DFT results

Formula & Symmetry & Case & Theory & Remark & Result & measured \\
\hline
PbTiCl3I3 & - & sheet, +1.6% biaxial strain in its plane & PBEsol & - & electron affinity 5.08 eV & - \\
CdCuSSe & R3m & - & r2SCAN & doubtful: it includes the strain energy of another functional's geometry & energy of formation -0.33 eV/atom & - \\
Cs2CaV4O12 & P4/mmm & - & r2SCAN & - & largest spin moment on one atom 0.000 μB & - \\
LaScSb$_2$O$_6$ & R3m & - & revPBE & - & theoretical smallest direct gap 3.651 eV & - \\
HfPtS$_2$Se$_2$ & P2/m & - & MACE-MPA-0+D3(BJ) (machine-learned potential) & - & lowest optical phonon at the zone centre (negative if imaginary) -47.37 cm⁻¹ & - \\
AlBN2 & P3m1 & +1.2% uniaxial strain along [0001] & CHGNet 0.3.0 (machine-learned potential) & - & lowest optical phonon at the zone centre (negative if imaginary) 147.0 cm⁻¹ & - \\
InS & I4/mcm & - & PBEsol & - & density 5.065 g/cm³; mean distance to the nearest neighbour 2.685 Å; lattice constant a 7.673 Å; lattice constant c 6.544 Å; mean distance from the S site to its 2 nearest neighbours 2.489 Å & InS (Pnnm): density = 5.18 g/cm³ \\
SnSiGe2 & P-4m2 & - & r2SCAN & - & volume 24.7 Å³/atom & - \\
HfTa$_3$O$_8$ & Pmmm & - & PBEsol & - & density of states within about 0.4 eV of the Fermi level 0.389 states/eV per atom & - \\
Hf2Zr2Ti3N7 & R3m & - & PET-OMAD-S (machine-learned potential) & - & lowest optical phonon at the zone centre (negative if imaginary) 73.65 cm⁻¹ & - \\
Al$_2$PAs & R3m & -1.5% uniaxial strain along [1-100] & PBEsol & - & lowest optical phonon at the zone centre (negative if imaginary) 83.37 cm⁻¹; mean electronic relative permittivity 8.886; long-wavelength refractive index (mean over directions) 2.981 & - \\
Li$_5$Cl$_4$Br & I4/mmm & - & PBE+D3(BJ) & - & hole mass (harmonic mean over directions) 0.969 m_e & - \\